Computed values

According to PBEsol, La3Ga (Pm-3m) (r2SCAN structure) (remark: the lattice has imaginary phonons at 295 K in one or more functionals) has a ρλ at constant λ of 11.2 ×10⁻¹⁶ Ω m².

According to HSE06, LuIrSn (P-62m) (r2SCAN structure) has a ρ₀λ product along a (constant mean free path approximation) of 26.2 ×10⁻¹⁶ Ω m², a ρλ along the c axis at constant λ of 11.2 ×10⁻¹⁶ Ω m² and a ρ·λ (constant-MFP model, with ρ taken as 3/Tr σ) of 18.1 ×10⁻¹⁶ Ω m².